First-principles data

| crystal | system | functional | remark | energy of the initial state relative to the neutral site alone and HCl in the gas [eV] | energy of the transition state relative to the neutral site alone and HCl in the gas [eV] | energy of the final state relative to the neutral site alone and HCl in the gas [eV] |
|---|---|---|---|---|---|---|
| regular silicon–oxygen bond near the interface of HfO₂/SiO₂ on Si₀.₇₅Ge₀.₂₅(001) strained to silicon | 0.5 Å into the amorphous SiO2 from interface 1, the upper (001) face of Si0.75Ge0.25 against SiO2, total charge 0, reaction: Si-O + HCl → Si-Cl + H-O | HSE | one path at one site in one model; an end point may not be fully relaxed; not checked against measurements | 0.78 | 1.44 | 0.78 |